Computed values

Crystal & Space group & Theory & Remark & Result & measured \\
\hline
tetragonal PdFr2Br2Cl2 & I4/mmm, #139 & r2SCAN+rVV10 & - & site magnetic moment (max.) 0.84 μ_B; J_s 0.00 T; lowest energy among non-FM spin configurations, referenced to FM -86 meV per magnetic atom & - \\
NaLiMnO2 & Amm2 & PBEsol & - & site magnetic moment (max.) 3.28 μ_B; J_s 0.00 T; lowest energy among non-FM spin configurations, referenced to FM -339 meV per magnetic atom & - \\
Sr7Fe2O10 & R-3m & r2SCAN+U & - & site magnetic moment (max.) 3.69 μ_B; J_s 0.00 T & - \\
orthorhombic MnLaAsSe & Pmmn, #59 & r2SCAN & - & site magnetic moment (max.) 3.98 μ_B; J_s 0.00 T; lowest energy among non-FM spin configurations, referenced to FM -405 meV per magnetic atom & - \\
monoclinic FeCuKF6 & P21/c, #14 & r2SCAN & - & site magnetic moment (max.) 3.97 μ_B; J_s 0.00 T; lowest energy among non-FM spin configurations, referenced to FM -32 meV per magnetic atom & - \\
tetragonal CrCs2GeCl6 & I4/mmm, #139 & r2SCAN+U+rVV10 & - & site magnetic moment (max.) 3.47 μ_B; J_s 0.00 T; lowest energy among non-FM spin configurations, referenced to FM -1 meV per magnetic atom & - \\
UIrSi & Pnma & r2SCAN & - & site magnetic moment (max.) 2.21 μ_B; J_s 0.00 T; absolute value of the spin polarization at E_F 0.0 %; lowest energy among non-FM spin configurations, referenced to FM -28 meV per magnetic atom & - \\
orthorhombic Mn2Ca2O5 & Pbam, #55 & r2SCAN+U & - & site magnetic moment (max.) 3.15 μ_B; J_s 0.00 T; lowest energy among non-FM spin configurations, referenced to FM -79 meV per magnetic atom & - \\
triclinic MnNiNaO4 & P-1, #2 & r2SCAN+rVV10 & the magnetic order is undecided & site magnetic moment (max.) 2.47 μ_B; J_s 0.30 T; lowest energy among non-FM spin configurations, referenced to FM -50 meV per magnetic atom & - \\
rhombohedral TcCrF6 & R-3, #148 & r2SCAN+U & - & site magnetic moment (max.) 2.51 μ_B; J_s 0.12 T; absolute value of the spin polarization at E_F 100 %; lowest energy among non-FM spin configurations, referenced to FM -44 meV per magnetic atom & - \\
triclinic Mo3W2Te6Cl6 & P1, #1 & r2SCAN+rVV10 & - & site magnetic moment (max.) 1.94 μ_B; J_s 0.00 T; lowest energy among non-FM spin configurations, referenced to FM -143 meV per magnetic atom & - \\
LiMnCrCl6 & R3 & r2SCAN & - & site magnetic moment (max.) 4.39 μ_B; J_s 0.12 T; lowest energy among non-FM spin configurations, referenced to FM -13.8 meV per magnetic atom & - \\
Cu5Fe3S7 & R3 & r2SCAN & - & site magnetic moment (max.) 3.34 μ_B; J_s 0.00 T; lowest energy among non-FM spin configurations, referenced to FM -274 meV per magnetic atom & - \\
Ti8O11 & C2/m & r2SCAN+U & - & site magnetic moment (max.) 1.04 μ_B; J_s 0.00 T & - \\
cubic Ni6MgCaC2 & Fm-3m, #225 & PBE & - & site magnetic moment (max.) 0.06 μ_B; J_s 0.04 T; absolute value of the spin polarization at E_F 34 %; lowest energy among non-FM spin configurations, referenced to FM 0.0 meV per magnetic atom & - \\
tetragonal Cr2BaP2 & I4/mmm, #139 & r2SCAN+rVV10 & - & site magnetic moment (max.) 2.75 μ_B; J_s 0.00 T; absolute value of the spin polarization at E_F 0.0 %; lowest energy among non-FM spin configurations, referenced to FM -126 meV per magnetic atom & - \\
Zn2Fe3O6 & C2/m & r2SCAN+U & - & site magnetic moment (max.) 3.96 μ_B; J_s 0.60 T; lowest energy among non-FM spin configurations, referenced to FM -65 meV per magnetic atom & - \\
cubic EuSr3O4 & Pm-3m, #221 & r2SCAN & - & site magnetic moment (max.) 6.69 μ_B; J_s 0.60 T; absolute value of the spin polarization at E_F 98 %; lowest energy among non-FM spin configurations, referenced to FM 9 meV per magnetic atom & - \\
hexagonal Fe3Mn3Si2P & P-62m, #189 & PBE & - & site magnetic moment (max.) 2.77 μ_B; J_s 1.40 T; absolute value of the spin polarization at E_F 26 %; lowest energy among non-FM spin configurations, referenced to FM 114 meV per magnetic atom & - \\
Ba6PdHg3 & Immm & r2SCAN & - & site magnetic moment (max.) 0.06 μ_B; J_s 0.01 T; absolute value of the spin polarization at E_F 0.0 %; lowest energy among non-FM spin configurations, referenced to FM 8.4 meV per magnetic atom & - \\
tetragonal CoCaN & P42/mmc, #131 & PBEsol & - & site magnetic moment (max.) 0.82 μ_B; J_s 0.00 T; absolute value of the spin polarization at E_F 0.0 %; lowest energy among non-FM spin configurations, referenced to FM -37 meV per magnetic atom & - \\
cubic chromic fluoride & Im-3, #204 & r2SCAN+U & - & site magnetic moment (max.) 2.39 μ_B; J_s 0.00 T; lowest energy among non-FM spin configurations, referenced to FM -17 meV per magnetic atom & CrF3 (rhombohedral VF3 type, R-3c): ordered moment 3 μB (for Cr, neutron diffraction) \\
orthorhombic MnLiP & Pnma, #62 & r2SCAN+rVV10 & - & site magnetic moment (max.) 3.95 μ_B; J_s 0.00 T; lowest energy among non-FM spin configurations, referenced to FM -353 meV per magnetic atom & - \\
orthorhombic CoKRbO3 & Ama2, #40 & r2SCAN+U & - & site magnetic moment (max.) 2.85 μ_B; J_s 0.00 T; lowest energy among non-FM spin configurations, referenced to FM -309 meV per magnetic atom & - \\